Simulation summary

gaseous AlMe3(PH3), name: trimethyl(phosphine)aluminium | ωB97X-D3(BJ) | Al–C distance (center to ligand) 1.973 Å | aluminum–phosphorus distance 2.557 Å | C–Al–C valence angle 118 degrees | ∠C–Al–P 98 degrees
gaseous AlMe2(AsH3)⁻, singlet, anion of: (arsine)dimethylaluminium | ωB97X-D3(BJ) | Al–C distance (center to ligand) 2.048 Å | aluminum–arsenic distance 2.722 Å | minimum bond angle θ(As–Al–C) 97 degrees | widest As–Al–C angle 98 degrees | C–Al–C valence angle 101 degrees
an intermediate of the gas-phase ligand exchange Ni(CH2CHCH2)2 + AlCl3 → Ni(CH2CHCH2)Cl + Al(CH2CHCH2)Cl2, singlet, with both the old and the new bonds | ωB97X-D3(BJ) | Al-C bond distance (bond that forms during the reaction) 1.98 Å | Mayer bond order (MBO) of the Al–C bond created during the reaction 0.94
gaseous Al(vinyl)Cl, name: chloro(vinyl)aluminium | ωB97X-D3(BJ) | Al–C distance (center to ligand) 1.952 Å | aluminum–chlorine distance 2.118 Å | ∠C–Al–Cl 115 degrees